monoclinic ZrSnPtSe3Te3 (Cm, #8) (+2.4% equibiaxial strain in (100)) was studied in rVV10, where its density of states within about 0.4 eV of the Fermi energy equals 0.331 states/eV per atom, its ΔE vs. the undeformed cell equals 8.932 meV/atom and its mean biaxial stress (tension positive) equals 2.121 GPa. Within GGA-PBEsol, orthorhombic ZrCo5NiGe6 (Cmm2, #35) (-1% equibiaxial strain in (010)) is found to have a density of states within about 0.4 eV of the Fermi energy of 0.707 states/eV per atom, a spin polarization around the Fermi energy of 1.12 %, a largest single-site spin moment (m_max) of 0.148 Bohr magnetons, a ΔE vs. the undeformed cell of 3.470 meV/atom and a mean biaxial stress (tension positive) of -4.271 GPa. Within GGA-PBEsol, tetragonal La2CoGa8 (P4/mmm, #123) (constrained to the Lu2CoGa8 lattice) is found to have a density of states within about 0.4 eV of the Fermi energy of 0.354 states/eV per atom. Within WC, Ir2Pb (Pnma) is found to have a density of states within about 0.4 eV of the Fermi energy of 0.710 states/eV per atom.